DFT (r2SCAN) gives a (010)-oriented Cu$_{2}$SiTe$_{2}$Se surface (space group Imm2, No. 44) (slab: large) a r2SCAN-calculated oxygen adsorption energy ΔE_O of 0.19 eV.
DFT (r2SCAN) gives a (112)-oriented LaAuAl$_{3}$ surface (space group I4mm, No. 107) a r2SCAN-calculated oxygen adsorption energy ΔE_O of -2.272 eV, a ΔE$_{ads}$(OOH) at the r²SCAN level of 1.92 eV and an E$_{ads}$(O) − E$_{ads}$(OOH) (r²SCAN) of -4.20 eV.
DFT (r2SCAN) predicts that a (0001)-oriented Ca$_{3}$PdPt$_{8}$ surface (space group R3m, No. 160) has a r2SCAN-calculated oxygen adsorption energy ΔE_O of 0.12 eV, a ΔE$_{ads}$(OH) at the r²SCAN level of -0.89 eV and an E$_{ads}$(O) − E$_{ads}$(OH) (r²SCAN) of 1.01 eV.
DFT (r2SCAN) gives a (101)-oriented L10-ordered FeAu surface a r2SCAN-calculated oxygen adsorption energy ΔE_O of -0.178 eV.
DFT (r2SCAN) predicts that Ti$_{2}$Ta$_{3}$Mo$_{4}$ (space group I4/mmm, No. 139) (slab: large) (remark: −2.67 eV on another face) has a r2SCAN-calculated oxygen adsorption energy ΔE_O of -2.412 eV.
DFT (r2SCAN) predicts that a (111)-oriented ScNi$_{4}$Au surface (space group F-43m, No. 216) has a r2SCAN-calculated oxygen adsorption energy ΔE_O of -0.88 eV, a r2SCAN-calculated carbon adsorption energy ΔE_C of 1.98 eV and a r2SCAN adsorption energy of C relative to that of O of 2.859 eV.
DFT (r2SCAN) predicts that the (001) surface of CeMo2Si2C (space group P4/mmm) has a r2SCAN-calculated oxygen adsorption energy ΔE_O of -1.80 eV, a r2SCAN-calculated nitrogen adsorption energy ΔE_N of -0.65 eV and a r2SCAN adsorption energy of N relative to that of O of 1.149 eV.
DFT (r2SCAN) gives a (111)-oriented L12 YPd$_{3}$ surface (space group Pm-3m, No. 221) a r2SCAN-calculated oxygen adsorption energy ΔE_O of -0.01 eV, a ΔE$_{ads}$(CO) at the r²SCAN level of -2.11 eV and an E$_{ads}$(O) − E$_{ads}$(CO) (r²SCAN) of 2.107 eV.
DFT (r2SCAN) predicts that a (112)-oriented Ni$_{6}$AlSi surface (space group P4/mmm, No. 123) has a r2SCAN-calculated oxygen adsorption energy ΔE_O of -0.465 eV.
DFT (r2SCAN) gives a (100)-oriented Y$_{2}$Ru$_{5}$Ga$_{9}$ surface (space group I4/mmm, No. 139) (slab: large) a r2SCAN-calculated oxygen adsorption energy ΔE_O of -1.17 eV.
DFT (r2SCAN) gives a (10-10)-oriented YFe$_{3}$ surface (space group P6$_{3}$/mmc, No. 194) (slab: large) a r2SCAN-calculated oxygen adsorption energy ΔE_O of -2.905 eV.
DFT (r2SCAN) gives the (0001) surface of Nb3GaC2 (space group P63/mmc) (slab: large) a r2SCAN-calculated oxygen adsorption energy ΔE_O of -2.325 eV.
DFT (r2SCAN) predicts that a (131)-oriented Fe$_{5}$Pt surface (space group Cmmm, No. 65) (slab: large) has a r2SCAN-calculated oxygen adsorption energy ΔE_O of -1.188 eV.
DFT (r2SCAN) gives a (110)-oriented inverse Heusler Fe$_{2}$CoSi surface a r2SCAN-calculated oxygen adsorption energy ΔE_O of -0.771 eV.
DFT (r2SCAN) gives the (0001) surface of Pt2Sn3 (space group P63/mmc) (slab: large) a r2SCAN-calculated oxygen adsorption energy ΔE_O of 1.26 eV, a ΔE$_{ads}$(CO) at the r²SCAN level of -0.41 eV and an E$_{ads}$(O) − E$_{ads}$(CO) (r²SCAN) of 1.666 eV.
DFT (r2SCAN) predicts that the (0001) surface plane of moncheite (platinum ditelluride) has a r2SCAN-calculated oxygen adsorption energy ΔE_O of 2.27 eV, a ΔE$_{ads}$(CO) at the r²SCAN level of -0.03 eV and an E$_{ads}$(O) − E$_{ads}$(CO) (r²SCAN) of 2.295 eV.
DFT (r2SCAN) predicts that a (0001)-oriented La$_{2}$NH surface (space group R-3m, No. 166) has a r2SCAN-calculated oxygen adsorption energy ΔE_O of -2.961 eV.
DFT (r2SCAN) gives a (010)-oriented Fe$_{6}$Ga$_{2}$Al surface (space group C2/m, No. 12) (slab: large) a r2SCAN-calculated oxygen adsorption energy ΔE_O of -0.45 eV, a ΔE$_{ads}$(OH) at the r²SCAN level of -0.51 eV and an E$_{ads}$(O) − E$_{ads}$(OH) (r²SCAN) of 0.06 eV.
DFT (r2SCAN) predicts that the (001) surface of BiPd2Te3 (space group P21) (slab: large) has a r2SCAN-calculated oxygen adsorption energy ΔE_O of 1.69 eV, a ΔE$_{ads}$(CO) at the r²SCAN level of -0.52 eV and an E$_{ads}$(O) − E$_{ads}$(CO) (r²SCAN) of 2.211 eV.
DFT (r2SCAN) gives a (111)-oriented MgCo surface (space group Fd-3m, No. 227) a r2SCAN-calculated oxygen adsorption energy ΔE_O of -2.01 eV, a r2SCAN-calculated carbon adsorption energy ΔE_C of 1.58 eV and a r2SCAN adsorption energy of C relative to that of O of 3.592 eV.
DFT (r2SCAN) gives the (210) surface of SrPtCd (space group Pnma) a r2SCAN-calculated oxygen adsorption energy ΔE_O of -0.08 eV, a ΔE$_{ads}$(OH) at the r²SCAN level of -1.13 eV and an E$_{ads}$(O) − E$_{ads}$(OH) (r²SCAN) of 1.06 eV.
DFT (r2SCAN) predicts that epsilon-FeSi-type nickel monosilicide has a r2SCAN-calculated oxygen adsorption energy ΔE_O of -0.45 eV, a r2SCAN-calculated carbon adsorption energy ΔE_C of 3.16 eV and a r2SCAN adsorption energy of C relative to that of O of 3.61 eV.
DFT (r2SCAN) predicts that the (001) surface of MoPt (space group Pmma) has a r2SCAN-calculated oxygen adsorption energy ΔE_O of -0.70 eV, a ΔE$_{ads}$(OH) at the r²SCAN level of -0.65 eV and an E$_{ads}$(O) − E$_{ads}$(OH) (r²SCAN) of -0.06 eV.
DFT (r2SCAN) gives a (001)-oriented MgNb$_{2}$Ru$_{3}$ surface (space group P4/mmm, No. 123) a r2SCAN-calculated oxygen adsorption energy ΔE_O of -1.359 eV.